DFT results

AcB2C (R-3m) by DFT (r2SCAN) -> B0 128 GPa
Mn₃NiMgO₈ (R3̄m), ion: Cu, by: interstitial, directions: 1 by a learned potential (on structures that it relaxed and DFT didn't) -> MLIP migration barrier of interstitial Cu along the lowest-energy path 1.53 eV
Ru2ZnSn (Fm-3m) by r2SCAN+rVV10 -> atomic volume 14.8 Å³/atom
Sc3V11C12 (C2/m) by DFT (r2SCAN) -> atomic volume 10.2 Å³/atom
Ni₅Zr (P6/mmm), double counting: fixed, kelvin: 600, wavelength: 633 by r2SCAN+DMFT at 600 K with a fixed double counting, paramagnetic, from the conductivity under 0.5 eV -> DMFT plasma energy from the partial conductivity sum rule with a cutoff of 0.5 eV 4.83 eV
NiZn₂O₄ (P4₁22) by r2SCAN+U -> atomic volume 10.0 Å³/atom
BeZnMg₂Te₄ (Pmn2₁) by DFT (r2SCAN) -> formation energy from the elements -0.75 eV/atom
WBi₂Li₄O₁₀ (Pc) by r2SCAN+U -> ρ 6.59 g/cm3, energy relative to competing phases 59 meV per atom
BeBa₅B₂N₆ (I4/mmm), (1 0 0)-oriented surface by r2SCAN+rVV10 (remark: may be polar) -> surface formation energy 1.35 J/m²
Be5Sb2Te4 (I-4m2), (103) surface by r2SCAN+rVV10 (remark: may be polar) -> surface formation energy 0.71 J/m²
TiCrBa₄S₈ (Pmc2₁) by hybrid DFT (HSE06) -> calculated Eg (direct) 1.91 eV, calculated band gap including spin-orbit coupling 1.90 eV
RuZn₈Mg₃₁O₄₀ (P4/m), H at an interstitial site by r2SCAN, against HSE06's band edges -> position of the defect's donor level below E_CBM 0.97 eV, acceptor transition level relative to the valence band maximum 1.47 eV, deepest defect energy level (above the VBM or below the CBM, whichever is closer) 0.97 eV, defect formation energy of interstitial hydrogen in the +1 charge state for EF at the top of the valence band 2.08 eV
Al₃ZnCuNa₂Si₂ (Imm2) by DFT (r2SCAN) -> ρ 3.09 g/cm3, cohesive energy of the solid 3.21 eV/atom, DOS at the Fermi level 0.175 per eV per atom
Tm₆C₃Te₂ (C2/m) by r2SCAN+rVV10 (remark: 4f levels left out) -> calculated VBM–CBM gap 0.00 eV
Ti₄Hf₂GaBiO₁₆ (P2) by r2SCAN+rVV10 -> net magnetic moment μ 0.00 μB/atom
Ti6NiPd (F4132) by DFT (r2SCAN) -> ρ 6.04 g/cm3, energy relative to competing phases 16 meV per atom, cohesive energy of the solid 4.87 eV/atom, DOS at the Fermi level 0.79 per eV per atom
GaIrFeGe (F4̄3m) by DFT (r2SCAN) -> atomic volume 13.6 Å³/atom
GaLaTe₂ (R3̄m) by DFT (r2SCAN) -> ρ 5.54 g/cm3, energy relative to competing phases 143 meV per atom, cohesive energy of the solid 3.97 eV/atom
Al₇InLu₈O₂₄ (P1̄) by DFT (r2SCAN) -> shear modulus G 114 GPa, E-modulus 290 GPa
In₈SeS₅Cl₆ (Cm) by an optimally tuned hybrid (PBE-based) -> tuned short-range Fock exchange fraction α 23.2 %, position variance ⟨r²⟩ − ⟨r⟩² of the tuning Wannier function 2.44 Å²
rutile MgF₂ by r2SCAN+rVV10 -> B0 108 GPa [measured: bulk modulus = 101 GPa (TiO2 type)]
AgTeO₃ (R3̄) by DFT (r2SCAN) -> ρ 7.37 g/cm3, energy relative to competing phases 125 meV per atom, cohesive energy of the solid 3.41 eV/atom
rock salt BaTe, (1 0 0)-oriented surface by r2SCAN+rVV10 -> surface formation energy 0.38 J/m²
ReMoB₄ (P6̄m2), (101̄0)-oriented surface, slab: large by DFT (r2SCAN) -> ΔE_H₂O* (r2SCAN) -0.73 eV, ΔE_NH₃* (r2SCAN) -1.33 eV, r²SCAN relative adsorption energy ΔΔE_ads(H₂O − NH₃) 0.60 eV